Relaxed structures from a DFT study of these cases:
- W on Ga's site with added H near the interface of amorphous Al2O3 on β-Ga2O3(-201)
- W on Ga's site near the interface of amorphous Al2O3 on β-Ga2O3(-201)

They can include metastable forms and reference structures, such as a clean host or a free molecule. Learned potentials proposed many of the starting structures, and made any amorphous part.

A periodic cell (Al48Ga59HO162W, charge +3, net moment 1 μB), relaxed in r2SCAN:
271
Lattice="10.5862 0 0 0.3246 10.5813 0 0 0 25.3893" pbc="T T T"
Al 0.472 9.962 0.019
Ga 5.993 8.69 0.111
Ga 3.693 6.682 0.186
Ga 9.902 2.3 0.313
Ga 7.865 0.154 0.415
Ga 1.693 4.287 0.364
O 3.373 4.884 0.845
O 5.452 6.962 0.815
O 0.999 2.739 1.108
O 6.216 4.021 1.149
O 0.394 5.548 1.077
O 7.606 9.109 1.076
O 4.782 9.929 1.117
O 9.626 0.509 1.215
O 3.901 1.908 1.218
O 8.386 6.148 1.152
O 6.67 1.414 1.289
O 2.633 7.697 1.302
O 10.504 8.527 1.324
O 8.839 3.384 1.437
O 1.866 10.469 1.351
Ga 4.372 3.767 2.031
Ga 6.468 5.896 2.006
Ga 2.127 1.622 2.15
Ga 3.247 9.272 2.145
Ga 1.038 7.208 2.201
Ga 8.712 8.051 2.174
Ga 5.126 0.758 2.355
Ga 7.28 2.895 2.443
Ga 9.371 4.974 2.432
Ga 10.876 10.156 2.638
O 2.818 3.181 3.176
O 4.953 5.294 3.154
O 9.904 6.733 3.249
O 7.16 7.35 3.176
O 3.363 0.369 3.274
O 5.515 2.513 3.314
O 7.666 4.639 3.344
O 2.066 6.073 3.445
O 1.507 8.876 3.422
O 4.294 8.198 3.481
O 9.303 9.465 3.485
O 0.695 1.167 3.596
O 8.292 1.775 3.635
O 10.486 3.976 3.584
O 6.442 10.259 3.575
Ga 1.649 4.368 3.864
Ga 3.797 6.492 3.945
Ga 6.022 8.508 4.016
Ga 9.949 2.316 4.125
Ga 7.806 0.086 4.163
H 1.553 1.623 4.956
Ga 3.402 0.301 5.085
Ga 5.447 2.61 5.133
Ga 9.754 6.887 5.1
Ga 7.56 4.785 5.169
Ga 1.371 8.962 5.242
O 9.269 5.206 5.717
O 0.86 7.267 5.727
O 4.921 0.979 5.787
O 2.089 1.586 5.814
O 7.085 3.105 5.773
O 1.574 4.282 5.82
O 3.07 9.37 5.801
O 6.434 5.986 5.937
O 3.644 6.54 5.908
O 8.619 8.05 5.947
O 5.869 8.705 5.921
O 7.702 0.258 6.017
O 9.906 2.393 6.016
O 4.297 3.808 6.001
O 10.791 10.157 6.018
Ga 8.079 2.006 7.02
W 2.696 3.31 6.981
Ga 10.169 4.135 7.001
Ga 4.946 5.441 6.972
Ga 1.907 6.362 6.99
Ga 7.097 7.486 6.985
Ga 4.143 8.333 6.978
Ga 9.229 9.547 7.013
Ga 6.3 10.444 6.995
Ga 0.383 1.063 7.112
O 0.394 5.61 7.93
O 9.285 0.763 8.043
O 6.53 1.427 8.012
O 0.95 2.841 7.979
O 8.709 3.538 8.043
O 3.106 4.962 7.986
O 5.299 7.111 7.999
O 2.568 7.781 8.021
O 7.481 9.206 8.011
O 4.741 9.883 7.987
O 3.685 2.143 8.126
O 1.574 0.039 8.193
O 5.893 4.292 8.206
O 8.133 6.373 8.193
O 10.313 8.463 8.195
Ga 3.256 0.402 8.841
Ga 5.454 2.622 8.843
Ga 7.57 4.753 8.849
Ga 9.812 6.803 8.818
Ga 1.381 8.953 8.824
Ga 9.16 0.915 9.928
Ga 0.764 3.041 9.921
Ga 5.158 7.269 9.894
Ga 7.338 9.362 9.898
Ga 2.961 5.157 9.965
O 2.506 3.43 10.325
O 0.308 1.333 10.362
O 4.676 5.573 10.396
O 6.869 7.664 10.399
O 9.046 9.787 10.395
O 5.837 0.005 10.597
O 3.116 0.652 10.637
O 7.992 2.138 10.616
O 10.184 4.266 10.587
O 1.789 6.372 10.628
O 3.98 8.473 10.598
O 5.255 2.762 10.651
O 7.446 4.894 10.687
O 9.664 6.989 10.657
O 1.248 9.108 10.651
Ga 1.33 0.287 11.668
Ga 6.462 1.531 11.687
Ga 3.518 2.413 11.697
Ga 8.641 3.671 11.686
Ga 5.685 4.544 11.745
Ga 0.23 5.788 11.717
Ga 7.87 6.64 11.736
Ga 2.436 7.894 11.693
Ga 10.068 8.742 11.693
Ga 4.637 9.992 11.673
O 1.95 1.839 12.607
O 4.089 3.985 12.628
O 10.68 10.303 12.62
O 4.717 1.178 12.721
O 6.902 3.298 12.738
O 6.296 6.085 12.695
O 8.512 8.18 12.657
O 2.867 9.626 12.675
O 7.523 0.432 12.811
O 9.716 2.571 12.788
O 1.305 4.67 12.796
O 9.104 5.415 12.764
O 0.678 7.542 12.785
O 5.691 8.898 12.813
O 3.461 6.841 12.913
Ga 9.202 0.912 13.379
Ga 0.799 3.02 13.416
Ga 7.361 9.353 13.447
Ga 2.943 5.167 13.481
Ga 5.141 7.282 13.498
Al 4.661 1.208 14.549
Al 2.784 9.742 14.463
Al 6.876 3.386 14.56
Al 9.124 5.503 14.613
Al 0.555 7.649 14.629
O 4.451 10.143 14.925
O 6.295 1.756 14.981
O 8.545 3.874 15.047
O 1.286 0.272 15.127
O 0.184 5.97 15.092
O 9.074 0.992 15.194
O 0.727 2.939 15.225
O 5.652 4.543 15.198
O 2.163 8.239 15.162
O 3.512 2.32 15.343
O 2.867 5.057 15.27
O 7.992 6.689 15.3
O 5.313 7.38 15.324
O 7.255 9.498 15.267
O 9.971 8.767 15.394
Al 6.422 6.081 15.937
Al 1.842 1.729 16.02
Al 7.288 0.692 16.138
Al 4.054 3.901 16.108
Al 9.625 2.747 16.227
Al 5.548 9.061 16.184
Al 10.483 10.364 16.189
Al 8.447 8.303 16.438
Al 1.345 5.158 16.46
O 5.626 0.148 17.048
O 7.954 2.284 17.043
Al 2.336 8.315 16.985
O 0.102 1.389 17.122
O 10.458 4.188 17.185
O 8.71 10.216 17.246
O 1.483 6.789 17.332
O 6.736 8.083 17.339
O 3.943 9.063 17.261
O 2.639 4.173 17.429
O 6.933 5.244 17.389
O 1.032 9.473 17.444
O 2.599 1.049 17.546
O 5.087 3.516 17.658
O 9.298 7.193 17.696
Al 4.085 0.156 17.925
Al 6.967 3.406 18.097
Al 1.074 0.438 18.287
Al 8.209 5.934 18.366
Al 3.807 4.116 18.722
Al 0.312 7.415 18.683
Al 7.782 0.524 18.842
Al 10.205 4.097 18.922
O 8.454 4.246 18.995
Al 6.62 8.259 19.119
O 6.621 1.904 19.161
O 10.692 5.744 19.549
O 2.103 7.905 19.606
O 4.365 0.441 19.672
O 4.177 5.561 19.657
O 7.477 6.795 19.721
O 4.92 8.334 19.722
O 7.534 9.621 19.722
O 9.133 0.676 19.911
O 0.457 2.861 19.851
O 10.299 8.578 19.921
O 1.161 0.166 19.954
O 3.492 2.936 19.998
Al 3.602 7.171 20.112
Al 5.212 2.059 20.273
Al 1.938 3.061 20.801
Al 1.234 9.098 20.836
Al 4.406 9.707 20.794
Al 10.531 1.267 20.895
Al 9.059 9.588 20.861
O 5.822 3.719 20.958
Al 5.039 5.3 21.324
Al 0.335 5.824 21.291
Al 7.991 6.486 21.39
O 1.669 4.656 21.653
O 9.257 5.24 21.849
O 4.079 6.853 21.807
O 2.906 9.419 21.766
O 1.573 1.817 21.941
O 8.652 8.022 21.917
O 10.605 10.232 21.935
O 5.412 1.476 21.978
O 0.921 7.322 21.998
O 6.412 6.238 22.08
O 5.519 9.316 22.108
O 9.503 2.205 22.248
O 8.149 10.511 22.356
Al 6.157 0.062 22.742
Al 5.624 3.145 22.735
O 4.309 4.415 22.765
Al 5.484 7.63 22.818
Al 8.912 3.742 22.883
Al 2.664 4.768 23.133
Al 9.273 0.643 23.201
O 7.213 3.715 23.478
Al 3.111 9.402 23.544
Al 8.626 8.325 23.649
Al 1.748 1.719 23.652
Al 0.981 7.379 23.724
O 6.925 7.971 24
O 3.056 0.526 24.1
O 2.082 3.406 24.13
O 2.171 6.107 24.236
O 9.868 7.072 24.241
O 4.263 8.133 24.204
O 1.54 8.952 24.286
O 0.254 1.044 24.378
O 5.286 2.44 24.401
O 9.766 4.141 24.43
O 9.418 9.748 24.438
O 6.199 10.506 24.51
O 8.269 1.692 24.702
Al 4.497 0.997 25.092
Al 6.841 2.904 25.1
Al 9.582 5.684 25.271

A periodic cell (Al48Ga59HO162W, charge +3, net moment 1 μB), relaxed in r2SCAN:
271
Lattice="10.5862 0 0 0.3246 10.5813 0 0 0 25.3893" pbc="T T T"
Al 0.492 9.944 0.001
Ga 6.015 8.671 0.115
Ga 3.721 6.663 0.184
Ga 9.936 2.28 0.321
Ga 1.719 4.277 0.331
Ga 7.88 0.136 0.399
O 3.403 4.861 0.836
O 5.479 6.94 0.813
O 1.041 2.733 1.11
O 6.27 4.003 1.145
O 0.419 5.524 1.093
O 7.628 9.088 1.067
O 4.81 9.915 1.109
O 9.642 0.484 1.187
O 3.944 1.883 1.193
O 8.409 6.128 1.175
O 6.715 1.406 1.289
O 2.65 7.691 1.268
O 10.507 8.499 1.311
O 1.89 10.432 1.305
O 8.908 3.371 1.473
Ga 4.439 3.732 1.985
Ga 6.503 5.885 2.011
Ga 2.143 1.568 2.137
Ga 3.265 9.259 2.127
Ga 1.061 7.212 2.189
Ga 8.722 8.027 2.178
Ga 5.145 0.753 2.353
Ga 7.343 2.871 2.459
Ga 9.422 4.95 2.471
Ga 10.879 10.132 2.614
O 2.918 3.116 3.148
O 4.985 5.273 3.143
O 7.166 7.346 3.183
O 3.364 0.368 3.255
O 5.566 2.504 3.302
O 9.92 6.702 3.274
O 7.715 4.621 3.371
O 2.117 6.08 3.391
O 4.312 8.197 3.449
O 1.512 8.84 3.395
O 0.701 1.087 3.519
O 9.311 9.439 3.477
O 10.581 3.961 3.648
O 6.474 10.268 3.559
O 8.368 1.777 3.664
Ga 1.772 4.349 3.679
Ga 3.842 6.494 3.924
Ga 6.028 8.53 3.998
Ga 7.838 0.091 4.142
Ga 10.062 2.261 4.165
Ga 3.204 0.474 5.071
Ga 5.409 2.608 5.117
Ga 9.743 6.874 5.122
Ga 7.576 4.758 5.193
Ga 1.354 8.961 5.213
H 0.684 4.418 5.535
O 1.641 4.473 5.736
O 0.849 7.271 5.729
O 4.835 0.99 5.757
O 7.042 3.094 5.787
O 9.306 5.163 5.77
O 3.03 9.45 5.77
O 3.664 6.581 5.873
O 5.853 8.705 5.902
O 7.672 0.25 5.998
O 2.072 1.7 6.024
O 4.22 3.786 5.999
O 6.433 5.95 5.958
O 8.599 8.033 5.953
O 10.761 10.155 5.989
O 9.881 2.43 6.052
Ga 4.104 8.352 6.912
Ga 6.246 10.443 6.937
Ga 0.401 1.074 7.035
Ga 8.051 1.974 6.997
Ga 4.895 5.444 6.965
Ga 1.897 6.334 6.971
Ga 7.06 7.489 6.98
Ga 9.204 9.554 7.005
W 2.731 3.171 7.08
Ga 10.034 4.141 7.236
O 9.284 0.774 8.021
O 6.502 1.401 7.995
O 0.913 2.935 7.994
O 3.069 4.999 7.958
O 0.349 5.639 7.967
O 5.273 7.122 7.983
O 2.539 7.798 7.977
O 7.451 9.214 7.995
O 4.718 9.875 7.968
O 8.579 3.502 8.13
O 1.546 0.06 8.212
O 3.714 2.158 8.246
O 5.832 4.29 8.22
O 8.107 6.373 8.194
O 10.28 8.487 8.197
Ga 9.773 6.842 8.833
Ga 1.358 8.958 8.805
Ga 3.239 0.34 8.87
Ga 5.518 2.607 8.898
Ga 7.477 4.801 8.878
Ga 9.145 0.937 9.903
Ga 2.948 5.192 9.924
Ga 5.135 7.297 9.873
Ga 7.313 9.388 9.879
Ga 0.763 3.066 9.971
O 2.505 3.465 10.334
O 0.29 1.356 10.362
O 4.656 5.604 10.403
O 6.847 7.688 10.395
O 9.021 9.812 10.389
O 5.815 0.029 10.596
O 3.1 0.668 10.648
O 7.971 2.146 10.622
O 10.158 4.288 10.59
O 1.772 6.389 10.623
O 3.959 8.505 10.583
O 1.229 9.122 10.64
O 5.256 2.784 10.685
O 7.413 4.919 10.71
O 9.637 7.013 10.667
Ga 1.314 0.301 11.663
Ga 6.452 1.544 11.711
Ga 3.508 2.437 11.708
Ga 8.62 3.687 11.694
Ga 0.212 5.812 11.72
Ga 7.845 6.666 11.746
Ga 2.418 7.911 11.683
Ga 10.048 8.764 11.686
Ga 4.623 10.009 11.684
Ga 5.665 4.57 11.765
O 1.931 1.861 12.597
O 4.077 4.002 12.646
O 10.667 10.318 12.616
O 4.701 1.19 12.731
O 6.279 6.108 12.712
O 8.498 8.2 12.661
O 2.852 9.639 12.674
O 7.511 0.444 12.822
O 9.703 2.586 12.787
O 6.894 3.315 12.753
O 1.287 4.686 12.793
O 9.087 5.434 12.767
O 0.663 7.558 12.782
O 5.676 8.912 12.815
O 3.444 6.862 12.911
Ga 9.193 0.926 13.379
Ga 0.784 3.037 13.419
Ga 2.923 5.189 13.479
Ga 5.119 7.301 13.508
Ga 7.346 9.365 13.454
Al 2.773 9.751 14.462
Al 4.652 1.216 14.559
Al 6.871 3.397 14.574
Al 9.115 5.517 14.614
Al 0.546 7.661 14.626
O 4.44 10.15 14.927
O 6.285 1.766 14.986
O 8.542 3.887 15.049
O 1.277 0.283 15.124
O 10.763 5.981 15.09
O 9.068 1.001 15.194
O 0.72 2.949 15.225
O 5.645 4.556 15.205
O 2.154 8.248 15.162
O 3.502 2.33 15.345
O 2.857 5.067 15.268
O 7.984 6.701 15.304
O 5.301 7.39 15.333
O 7.245 9.506 15.273
O 9.963 8.777 15.394
Al 6.415 6.095 15.946
Al 1.834 1.738 16.021
Al 7.28 0.702 16.142
Al 4.049 3.911 16.105
Al 9.619 2.757 16.225
Al 5.541 9.069 16.191
Al 10.477 10.373 16.187
Al 8.443 8.307 16.44
Al 1.341 5.166 16.459
O 5.616 0.156 17.047
O 7.949 2.297 17.032
Al 2.33 8.322 16.985
O 0.097 1.398 17.121
O 10.457 4.195 17.184
O 8.704 10.224 17.247
O 1.479 6.795 17.33
O 6.732 8.086 17.341
O 3.936 9.069 17.266
O 2.641 4.183 17.429
O 6.933 5.248 17.393
O 1.027 9.481 17.439
O 2.593 1.056 17.546
O 5.089 3.514 17.654
O 9.297 7.195 17.696
Al 4.077 0.161 17.928
Al 6.966 3.407 18.097
Al 1.067 0.444 18.285
Al 8.216 5.931 18.366
Al 3.813 4.115 18.719
Al 0.312 7.409 18.684
Al 7.788 0.517 18.849
Al 10.208 4.09 18.92
O 8.457 4.242 18.994
Al 6.626 8.254 19.122
O 6.628 1.898 19.156
O 10.694 5.737 19.546
O 2.108 7.896 19.604
O 4.369 0.437 19.673
O 4.187 5.558 19.655
O 7.488 6.792 19.723
O 4.927 8.328 19.722
O 7.542 9.614 19.727
O 0.467 2.852 19.842
O 1.172 0.158 19.949
O 9.146 0.669 19.905
O 10.306 8.571 19.923
O 3.503 2.931 19.991
Al 3.608 7.165 20.114
Al 5.22 2.054 20.269
Al 1.949 3.049 20.79
Al 1.245 9.092 20.832
Al 4.417 9.701 20.794
Al 10.543 1.258 20.893
Al 9.07 9.582 20.865
O 5.836 3.711 20.951
Al 5.053 5.292 21.318
Al 0.346 5.81 21.288
Al 8.006 6.477 21.39
O 1.682 4.643 21.64
O 9.27 5.229 21.85
O 4.09 6.841 21.806
O 2.918 9.404 21.76
O 1.59 1.803 21.928
O 8.665 8.013 21.923
O 10.62 10.225 21.93
O 5.425 1.467 21.972
O 0.932 7.303 21.998
O 6.425 6.228 22.075
O 5.53 9.307 22.109
O 9.525 2.199 22.245
O 8.165 10.518 22.34
Al 6.176 0.054 22.733
Al 5.645 3.136 22.73
O 4.328 4.405 22.762
Al 5.498 7.618 22.816
Al 8.932 3.731 22.888
Al 2.681 4.752 23.118
Al 9.289 0.635 23.196
O 7.233 3.704 23.475
Al 3.125 9.377 23.538
Al 1.772 1.695 23.638
Al 0.991 7.352 23.724
Al 8.643 8.296 23.658
O 6.939 7.953 23.999
O 3.081 0.503 24.084
O 2.108 3.382 24.111
O 2.173 6.07 24.237
O 4.278 8.111 24.2
O 9.88 7.043 24.251
O 1.55 8.929 24.269
O 0.278 1.03 24.369
O 5.309 2.424 24.393
O 9.788 4.125 24.438
O 9.433 9.731 24.421
O 6.235 10.495 24.505
O 8.298 1.687 24.698
Al 4.522 0.972 25.079
Al 6.863 2.879 25.095
Al 9.599 5.66 25.293

A periodic cell (Al48Ga59HO162W, charge +3, net moment 1 μB), relaxed in r2SCAN:
271
Lattice="10.5862 0 0 0.3246 10.5813 0 0 0 25.3893" pbc="T T T"
Al 0.464 9.948 0.004
Ga 5.98 8.668 0.116
Ga 3.683 6.666 0.18
Ga 9.897 2.273 0.32
Ga 7.844 0.133 0.393
Ga 1.68 4.268 0.366
O 3.36 4.871 0.845
O 5.438 6.937 0.832
O 0.993 2.724 1.121
O 0.383 5.527 1.082
O 7.591 9.089 1.074
O 4.774 9.934 1.114
O 9.604 0.482 1.19
O 3.896 1.908 1.229
O 6.2 4.009 1.17
O 8.374 6.129 1.162
O 6.671 1.407 1.283
O 2.628 7.685 1.29
O 10.484 8.502 1.306
O 1.86 10.444 1.316
O 8.834 3.374 1.437
Ga 4.359 3.744 2.009
Ga 6.457 5.87 2.024
Ga 3.223 9.275 2.128
Ga 2.096 1.597 2.185
Ga 1.025 7.199 2.183
Ga 8.69 8.02 2.168
Ga 5.114 0.75 2.365
Ga 9.368 4.949 2.45
Ga 7.297 2.864 2.453
Ga 10.853 10.127 2.612
O 2.827 3.184 3.206
O 4.908 5.258 3.205
O 9.886 6.707 3.25
O 7.13 7.335 3.187
O 3.339 0.387 3.277
O 5.544 2.48 3.327
O 7.649 4.623 3.353
O 2.049 6.075 3.42
O 1.497 8.842 3.393
O 0.663 1.084 3.524
O 4.288 8.221 3.452
O 9.291 9.421 3.474
O 10.486 3.948 3.616
O 6.454 10.264 3.572
O 8.326 1.764 3.658
Ga 1.637 4.372 3.86
Ga 3.768 6.537 3.906
Ga 6.007 8.524 4.018
Ga 7.829 0.067 4.154
Ga 10.018 2.256 4.159
H 4.1 4.182 4.954
Ga 3.215 0.448 5.094
Ga 5.584 2.437 5.139
Ga 9.743 6.887 5.097
Ga 7.535 4.781 5.176
Ga 1.36 8.944 5.212
O 9.248 5.207 5.719
O 0.85 7.256 5.718
O 4.855 0.928 5.791
O 7.128 3.085 5.802
O 4.336 3.778 5.812
O 1.731 4.412 5.822
O 3.038 9.419 5.773
O 3.665 6.552 5.878
O 8.604 8.043 5.947
O 5.858 8.694 5.922
O 7.685 0.252 6.009
O 2.067 1.641 6.031
O 9.924 2.415 6.044
O 6.412 5.963 5.972
O 10.761 10.133 5.981
Ga 1.919 6.314 6.949
Ga 4.114 8.367 6.946
Ga 0.416 1.029 7.029
Ga 8.106 1.979 7.046
W 2.586 3.219 7.01
Ga 10.1 4.16 7.033
Ga 4.914 5.49 7.047
Ga 7.085 7.484 6.985
Ga 9.222 9.537 7.013
Ga 6.278 10.426 6.989
O 0.38 5.604 7.924
O 9.311 0.755 8.029
O 6.532 1.417 8.003
O 0.954 2.88 8.017
O 3.144 4.986 7.971
O 5.29 7.146 8.01
O 2.555 7.777 7.975
O 7.476 9.206 8.01
O 4.725 9.89 7.991
O 3.759 2.218 8.133
O 8.692 3.527 8.083
O 1.564 0.046 8.21
O 5.891 4.287 8.183
O 8.133 6.374 8.194
O 10.312 8.466 8.195
Ga 3.253 0.437 8.82
Ga 9.814 6.808 8.819
Ga 1.39 8.944 8.813
Ga 5.49 2.623 8.866
Ga 7.553 4.768 8.857
Ga 9.177 0.926 9.914
Ga 2.982 5.18 9.922
Ga 5.165 7.292 9.904
Ga 7.346 9.376 9.897
Ga 0.778 3.066 9.979
O 2.525 3.456 10.328
O 0.318 1.351 10.365
O 4.692 5.589 10.396
O 6.88 7.679 10.402
O 9.055 9.801 10.389
O 5.847 0.02 10.596
O 3.128 0.679 10.621
O 8.004 2.143 10.615
O 10.182 4.287 10.599
O 1.802 6.377 10.62
O 3.982 8.49 10.599
O 1.254 9.113 10.644
O 5.279 2.78 10.667
O 7.446 4.904 10.692
O 9.67 6.999 10.657
Ga 1.339 0.296 11.661
Ga 6.475 1.54 11.694
Ga 3.53 2.431 11.697
Ga 8.643 3.682 11.694
Ga 0.24 5.805 11.721
Ga 7.877 6.653 11.741
Ga 2.442 7.902 11.685
Ga 10.076 8.754 11.686
Ga 4.643 10.009 11.667
Ga 5.692 4.558 11.752
O 1.955 1.856 12.596
O 4.101 3.995 12.639
O 10.69 10.312 12.615
O 4.721 1.186 12.72
O 6.914 3.308 12.744
O 6.303 6.099 12.701
O 8.521 8.194 12.656
O 2.873 9.642 12.669
O 7.533 0.441 12.814
O 9.725 2.58 12.79
O 1.311 4.68 12.797
O 9.107 5.427 12.768
O 0.685 7.55 12.782
O 5.696 8.911 12.808
O 3.466 6.854 12.911
Ga 9.214 0.92 13.378
Ga 0.808 3.03 13.421
Ga 7.366 9.362 13.447
Ga 2.95 5.179 13.479
Ga 5.145 7.297 13.497
Al 4.664 1.214 14.548
Al 2.786 9.75 14.458
Al 6.881 3.391 14.566
Al 9.127 5.511 14.616
Al 0.558 7.656 14.626
O 4.453 10.148 14.924
O 6.297 1.761 14.981
O 8.55 3.88 15.05
O 1.29 0.281 15.124
O 0.188 5.976 15.091
O 9.079 0.998 15.194
O 0.734 2.948 15.228
O 5.655 4.549 15.2
O 2.165 8.247 15.158
O 3.515 2.325 15.343
O 2.871 5.065 15.27
O 7.995 6.696 15.301
O 5.314 7.387 15.323
O 7.256 9.503 15.267
O 9.974 8.773 15.393
Al 6.424 6.089 15.938
Al 1.847 1.736 16.022
Al 7.29 0.696 16.137
Al 4.058 3.907 16.106
Al 9.627 2.751 16.227
Al 5.55 9.066 16.184
Al 10.485 10.369 16.189
Al 8.45 8.306 16.439
Al 1.347 5.16 16.458
O 5.628 0.151 17.049
O 7.954 2.287 17.041
Al 2.337 8.319 16.982
O 0.104 1.394 17.122
O 10.458 4.192 17.185
O 8.711 10.218 17.244
O 1.486 6.792 17.331
O 6.736 8.084 17.337
O 3.944 9.066 17.261
O 2.639 4.173 17.426
O 6.936 5.245 17.388
O 1.036 9.479 17.44
O 2.602 1.053 17.548
O 5.088 3.519 17.657
O 9.3 7.193 17.696
Al 4.086 0.157 17.927
Al 6.966 3.406 18.097
Al 1.075 0.442 18.287
Al 8.213 5.933 18.365
Al 3.805 4.112 18.722
Al 0.314 7.411 18.686
Al 7.779 0.522 18.842
Al 10.205 4.092 18.921
O 8.453 4.244 18.995
Al 6.617 8.254 19.118
O 6.619 1.903 19.161
O 10.69 5.738 19.549
O 2.099 7.9 19.608
O 4.366 0.437 19.675
O 4.172 5.556 19.662
O 7.477 6.792 19.719
O 4.918 8.328 19.724
O 7.531 9.617 19.719
O 0.457 2.855 19.849
O 9.132 0.672 19.907
O 10.296 8.574 19.921
O 1.161 0.163 19.953
O 3.491 2.93 19.997
Al 3.598 7.166 20.116
Al 5.211 2.055 20.277
Al 1.938 3.052 20.8
Al 1.23 9.096 20.835
Al 4.405 9.702 20.795
Al 10.527 1.263 20.894
Al 9.054 9.584 20.86
O 5.819 3.712 20.966
Al 5.033 5.292 21.328
Al 0.33 5.811 21.292
Al 7.988 6.477 21.387
O 1.665 4.644 21.654
O 9.25 5.23 21.849
O 4.076 6.847 21.81
O 2.904 9.411 21.766
O 1.572 1.809 21.94
O 8.643 8.016 21.918
O 10.601 10.228 21.931
O 5.404 1.47 21.983
O 0.913 7.309 21.997
O 6.409 6.23 22.076
O 5.515 9.309 22.112
O 9.499 2.2 22.245
O 8.142 10.515 22.342
Al 6.154 0.057 22.743
Al 5.618 3.138 22.744
O 4.303 4.408 22.772
Al 5.481 7.621 22.817
Al 8.905 3.732 22.888
Al 2.656 4.753 23.137
Al 9.264 0.637 23.195
O 7.206 3.709 23.489
Al 3.107 9.39 23.544
Al 1.746 1.704 23.652
Al 0.972 7.362 23.723
Al 8.62 8.3 23.652
O 6.917 7.951 24.005
O 3.057 0.514 24.1
O 2.075 3.391 24.133
O 2.165 6.094 24.235
O 9.859 7.05 24.244
O 4.263 8.124 24.21
O 1.532 8.937 24.274
O 0.248 1.032 24.372
O 5.279 2.429 24.41
O 9.762 4.127 24.433
O 9.407 9.731 24.422
O 6.207 10.496 24.514
O 8.264 1.681 24.694
Al 4.492 0.981 25.104
Al 6.836 2.885 25.11
Al 9.57 5.665 25.279
